CuScSi (P-62m) was studied in G0W0 from r²SCAN, where its G0W0 electron lifetime at 2 eV equals 7.8 fs, its G0W0 electron inelastic mean free path at 2 eV equals 1.9 nm, its G0W0 electron inelastic mean free path at 5 eV equals 0.4 nm, its inelastic lifetime τ of 2 eV holes in the G0W0 approximation equals 7.9 fs and its hole IMFP at 2 eV (G0W0) equals 2.8 nm.
Within G0W0 from r²SCAN, Ba2RhAu (Amm2) is found to have a G0W0 electron lifetime at 2 eV of 4.93 fs, a G0W0 electron inelastic mean free path at 2 eV of 1.6 nm, a G0W0 electron inelastic mean free path at 5 eV of 0.6 nm, an inelastic lifetime τ of 2 eV holes in the G0W0 approximation of 1.7 fs and a hole IMFP at 2 eV (G0W0) of 0.3 nm.
Pd2Li2Ge (R-3m) was studied in G0W0 from r²SCAN, where its G0W0 electron lifetime at 2 eV equals 6.9 fs, its G0W0 electron inelastic mean free path at 2 eV equals 7.1 nm, its G0W0 electron inelastic mean free path at 5 eV equals 1.4 nm, its inelastic lifetime τ of 2 eV holes in the G0W0 approximation equals 9.0 fs and its hole IMFP at 2 eV (G0W0) equals 2.2 nm.
InZr (P4/mmm) was studied in G0W0 from r²SCAN, where its G0W0 electron lifetime at 2 eV equals 6.3 fs, its G0W0 electron inelastic mean free path at 2 eV equals 3.6 nm, its G0W0 electron inelastic mean free path at 5 eV equals 1.0 nm, its inelastic lifetime τ of 2 eV holes in the G0W0 approximation equals 5.4 fs and its hole IMFP at 2 eV (G0W0) equals 2.9 nm.
Within G0W0 from r²SCAN, HfSc (P-6m2) is found to have a G0W0 electron lifetime at 2 eV of 4.1 fs, a G0W0 electron inelastic mean free path at 2 eV of 1.1 nm, a G0W0 electron inelastic mean free path at 5 eV of 0.3 nm, an inelastic lifetime τ of 2 eV holes in the G0W0 approximation of 1.9 fs and a hole IMFP at 2 eV (G0W0) of 0.9 nm.
Within G0W0 from r²SCAN, V5Si3 (I4/mcm) is found to have a G0W0 electron lifetime at 2 eV of 4.8 fs, a G0W0 electron inelastic mean free path at 2 eV of 0.8 nm, a G0W0 electron inelastic mean free path at 5 eV of 0.3 nm, an inelastic lifetime τ of 2 eV holes in the G0W0 approximation of 4.7 fs and a hole IMFP at 2 eV (G0W0) of 0.7 nm.
Within G0W0 from r²SCAN, Ir4Si5 (P2_1/m) is found to have a G0W0 electron lifetime at 2 eV of 15.9 fs, a G0W0 electron inelastic mean free path at 2 eV of 5.9 nm, a G0W0 electron inelastic mean free path at 5 eV of 1.7 nm, an inelastic lifetime τ of 2 eV holes in the G0W0 approximation of 9.9 fs and a hole IMFP at 2 eV (G0W0) of 1.9 nm.
MgNb3N4 (Cmmm) was studied in G0W0 from r²SCAN, where its G0W0 electron lifetime at 2 eV equals 3.8 fs, its G0W0 electron inelastic mean free path at 2 eV equals 1.7 nm, its G0W0 electron inelastic mean free path at 5 eV equals 0.76 nm, its inelastic lifetime τ of 2 eV holes in the G0W0 approximation equals 5.0 fs and its hole IMFP at 2 eV (G0W0) equals 4.1 nm.
Within G0W0 from r²SCAN, Al2GaNi5 (Cmmm) is found to have a G0W0 electron lifetime at 2 eV of 5.8 fs, a G0W0 electron inelastic mean free path at 2 eV of 6.3 nm, a G0W0 electron inelastic mean free path at 5 eV of 2.1 nm, an inelastic lifetime τ of 2 eV holes in the G0W0 approximation of 3.6 fs and a hole IMFP at 2 eV (G0W0) of 0.4 nm.
Within G0W0 from r²SCAN, Ti4AlN3 (P6_3/mmc) is found to have a G0W0 electron lifetime at 2 eV of 4.3 fs, a G0W0 electron inelastic mean free path at 2 eV of 0.9 nm, a G0W0 electron inelastic mean free path at 5 eV of 0.3 nm, an inelastic lifetime τ of 2 eV holes in the G0W0 approximation of 6.7 fs and a hole IMFP at 2 eV (G0W0) of 2.8 nm.
Hf3Sc (Pm-3m) was studied in G0W0 from r²SCAN, where its G0W0 electron lifetime at 2 eV equals 3.4 fs, its G0W0 electron inelastic mean free path at 2 eV equals 1.2 nm, its G0W0 electron inelastic mean free path at 5 eV equals 0.4 nm, its inelastic lifetime τ of 2 eV holes in the G0W0 approximation equals 2.1 fs and its hole IMFP at 2 eV (G0W0) equals 1.0 nm.
AuSrAs (P6_3/mmc) was studied in G0W0 from r²SCAN, where its G0W0 electron lifetime at 2 eV equals 14.3 fs, its G0W0 electron inelastic mean free path at 2 eV equals 7.1 nm, its G0W0 electron inelastic mean free path at 5 eV equals 1.8 nm, its inelastic lifetime τ of 2 eV holes in the G0W0 approximation equals 11.8 fs and its hole IMFP at 2 eV (G0W0) equals 6.0 nm.